Q: What does RPBE + defect scattering theory give for an aluminum vacancy in AlSc in Pm-3m, cubic (remark: not checked against measurements)?
A: The dilute-limit defect resistivity per at.% is 9.99 μΩ cm per at.%.

Task: estimate the RPBE + defect scattering theory result for an aluminum vacancy in AlNi in Pm-3m, cubic (remark: not checked against measurements).
Answer: dilute-limit defect resistivity per at.% 4.98 μΩ cm per at.%

Q: What does PBEsol + defect scattering theory give for titanium-site cobalt in TiSi2 in Cmcm, orthorhombic (remark: not checked against measurements)?
A: The isotropic average of the dilute-limit defect resistivity per at.% is 116 μΩ cm per at.%.

Q: What does RPBE + defect scattering theory give for Be on Cu's site in Cu in Fm-3m?
A: The dilute-limit defect resistivity per at.% is 0.577 μΩ cm per at.%.